At the r²SCAN level, V_O in an W(110)/a-Al2O3/W(110) stack with 6.2 extra O atoms per nm² (5.7 Å from the electrode's outer plane at interface 2, in the amorphous Al2O3, at a site bonded to 3 Al, 8.8×10¹³ per cm²) (remark: one site in one model; not checked against measurements) shows an E_form (E_F = electrode Fermi level, μ referenced to molecular O2) of 6.87 eV, an O scavenging energy with the electrode interior taking up this site's O interstitially (negative = energy gain) of 7.25 eV and an energy to move O from this site to the nearer interface (negative if favorable) of 2.78 eV. According to PBEsol on HSE06 geometries, C on O's site next to Nb on Zr's site in monoclinic ZrO2 (P21/c) (charge 0, spin 1/2, on the O site with 4 Zr at a mean 2.21 Å, about C1 symmetry, nucleus: C with 1 Nb at 2.01 Å and 3 Zr at 2.27 to 2.38 Å, part of the defect and with the most spin) (remark: this charge is never the stable one) has a ¹³C Fermi contact term a of 32.8 MHz, a dipolar ¹³C hyperfine coupling constant T (A∥ = a_iso + 2T) of 50.8 MHz and a net spin within the atom's Voronoi cell of 0.625 electrons. At the DD-PBE0 on HSE06 geometries level, Ti replacing Si next to a C-on-Si antisite defect in 4H-carborundum (4H polytype, charge -1, spin 1/2, on the quasi-cubic site of Si and the quasi-cubic site of Si, about C1 symmetry, nucleus: C with 3 Si at 1.84 to 1.85 Å and 1 Ti at 2.10 Å, 2.1 Å from the atom with the most spin) shows a ¹³C Fermi contact term a of -9.59 MHz, a dipolar ¹³C hyperfine coupling constant T (A∥ = a_iso + 2T) of 0.70 MHz and a net spin within the atom's Voronoi cell of 0.004 electrons. At the r2SCAN with HSE06 band edges level, Er replacing Ta in orthorhombic tritantalum pentanitride (on the 4c site with 6 N neighbours at a mean 2.08 Å, with the pure elements as reservoirs) (remark: a lower state may be missing; the guest's 4f shell is frozen; not checked against measurements) shows a formation energy with the Fermi level at midgap of 1.03 eV and a most stable charge state with the Fermi level at midgap of -2 e. According to ωB97M-V/SMD//B3LYP-D4 with no outer waters, the aqueous [Ru(C2O4)3]³⁻ ion (octahedral, doublet, ligand bound by 6 carboxyl O; ligand, in any protonation state: oxalate) has an E_HOMO of -8.585 eV, a lowest unoccupied molecular orbital (LUMO) energy (state may be diffuse) of -0.428 eV, a solvation energy ΔE_solv in implicit solvent of -1385.7 kJ mol⁻¹ and a molecular dipole moment referenced to the center of mass of 0.04 D. According to HSE06 on r2SCAN geometries, an O atom (bonded to 1 In and 2 Ga; 2.03 Å from the defect) at interstitial H (charge -1; as a hydroxyl; nearest metals In at 2.6 Å, Ga at 2.8 Å, In at 2.9 Å, Ga at 3.0 Å and In at 3.1 Å) in amorphous In-Ga-Zn oxide (In:Ga:Zn = 2:3:1) (remark: such values missed their lab check; a learned potential made the glass; metals trap two of the electrons, and in HSE06 such forms are almost never as stable as charge +1; includes a lasting rearrangement of the glass) has a ¹⁷O quadrupolar coupling constant C_Q of 4.59 MHz. At the r2SCAN+rVV10 level, the band of the O-H stretch of hydrogen-bonded OH bonded to Hf (one mode per cell) at the reacting site before the step O-H* + HfCl4 → O-HfCl3* + HCl on HfO2 (amorphous, surface OH: 6.7 nm⁻²) (1.2 nm² cell) (remark: not checked against measurements; one small patch, and a learned potential made the glass) shows an IR band intensity per simulation cell (electric field along the surface normal) of 35 km/mol. According to DD-r2SCAN, an interstitial O atom next to a substitutional Al atom in elemental silicon-I (net spin 0 μB at charge +1 and 1 μB at charge 0) (remark: one charge is never the lowest (negative U)) has a configuration-coordinate difference ΔQ between the q = +1 and q = 0 equilibrium geometries of 6.43 amu^½ Å and a maximum atomic displacement between charge states +1 and 0 of 0.64 angstrom. At the r2SCAN+rVV10 level, the reaction O-H* + O-SiH3* → (O)2SiH2* + H2 (later ligand exchange; following O-H* + SiH3(NiPr2) → O-SiH3* + HNiPr2; the grafted Si is bonded to one O of the surface) on α-cristobalite SiO2(101) slab with 4.9 single Si–OH groups per square nanometer of surface (1.63 nm² cell) (remark: this method missed its lab check on barriers) shows an activation energy E_a of 1.64 eV and a reverse activation energy relative to the adsorbed products of 2.34 eV. At the LC-ωPBE-D3(BJ)/SMD//B3LYP-D4 level, the aqueous oxidation of the Si-Si bond of SiH3-SiH3 (a cluster model of silicon) by H2O2 (1 further explicit water, etchant at 1 mol/L, one-step oxidation) (remark: this method missed its lab check; the change with temperature is unreliable) shows a base-10 logarithm of the per-bond Eyring rate in s⁻¹ at 80 °C and an etchant concentration of 1 mol L⁻¹ of -10.6. According to ωB97M-V//ωB97X-D3(BJ), the gas-phase insertion MoCp2Cl2 + SiF2 → Mo(SiClF2)Cp2Cl (remark: spin-contaminated) has an Eckart κ(T) for the highest transition state at T = 100 °C of 1.2, an Eckart κ(T) for the highest transition state at T = 200 °C of 1.1, an Eckart κ(T) for the highest transition state at T = 300 °C of 1.1 and an Eckart κ(T) for the highest transition state at T = 400 °C of 1. At the r2SCAN+rVV10//rev-vdW-DF2 level, the C54-TiSi2(111) surface step SiH2I2(a) → SiH2I(a) + I(a) (Si-terminated, 4.4 CH3CH(CH3)O/nm² preadsorbed) (1.36 nm² cell) (remark: the same calculation in rev-vdW-DF2 missed its lab check on clean surfaces' barriers; the surface itself rearranges; the layer rearranges into a higher form than its reference, and a lower one may exist; the layer has a lower arrangement that the search missed; counts from the reactant's rearranged layer; the top may be too high, as its layer is in a higher form than the reactant's; the search may have missed a lower arrangement of the layer; getting through the layer probably has a higher barrier; no saddle, and the path may rise further) shows a highest energy on the proposed pathway, referenced to products adsorbed on separate slabs of 1.21 eV. According to HSEsol, Li replacing Zn next to Li replacing Zn in wurtzite zinc monoxide (P63mc, #186) (in its lowest form at each charge) (remark: not checked against measurements) has a lowest eigenvalue of the elastic dipole tensor in charge state 0 (positive for lattice expansion) of -1.0 eV, an intermediate eigenvalue of the elastic dipole tensor in charge state 0 (positive for lattice expansion) of 2.2 eV and a maximum eigenvalue of the elastic dipole tensor P_ij for q = 0 (positive = expansive) of 5.7 eV. At the PBEsol on r2SCAN+rVV10 geometries level, NaCl-type MgO with 2 Hf on Mg sites and 2 vacant Mg sites in 16 formula units (lowest arrangement found, stress-free, space group C2/m, pseudocubic axes a ≤ b ≤ c) (remark: not checked against measurements) shows a mean Born effective charge Z*_aa of Mg of 2.01 e, a mean Born charge of magnesium in the b direction of 2.02 e, a ⟨Z*_cc⟩ of Mg of 2.02 e, a mean Born effective charge Z*_aa of Hf of 4.72 e, a mean Born charge of hafnium in the b direction of 4.45 e and a ⟨Z*_cc⟩ of Hf of 4.45 e. According to ωB97M-V//ωB97X-D3(BJ), gaseous MnCp(CO)(N2) (name: carbonyl(cyclopentadienyl)(dinitrogen)manganese) (remark: a ground state's spin is unsure) has a Mn 3d character of the orbital vacated on vertical ionization of 77 %, a C 2p character of the orbital vacated on vertical ionization of 13 %, an O 2p character of the orbital vacated on vertical ionization of 7 % and a r.m.s. radius of the orbital that loses an electron on vertical ionisation of 1.3 angstrom. At the ωB97M-V/C-PCM//B3LYP-D4 level, aqueous hydrolysis of the silicon–nitrogen bond by H2O in silicon nitride modeled as the SiF3-NHSiH3 cluster (4 further explicit waters, in pure water, associative path) (remark: this method missed its lab check) shows a ΔG(separated reactants → reactant complex) at 25 °C of 28.6 kJ mol⁻¹, a G(first intermediate, adduct) − G(separated reactants) at 25 °C of 21.8 kJ mol⁻¹, a Gibbs free energy of the second intermediate (adduct) relative to the separated reactants at 25 °C of 22.3 kJ mol⁻¹, a Gibbs energy ΔG of transition state 3 (hydrogen transfer step) with respect to infinitely separated reactants at 25 °C of 19.1 kJ mol⁻¹, a G_rel of the 3rd intermediate (adduct, T = 25 °C, zero at isolated reactants) of -5.7 kJ mol⁻¹ and a relative Gibbs energy of the post-reaction complex (25 °C, separated reactants as zero) of -37.4 kJ mol⁻¹.